Calculated properties

Within PET-MAD-S 1.6 (machine-learned potential), MoRu4Al3 in No. 65 is found to have a cell volume per atom of 14 Å3/atom.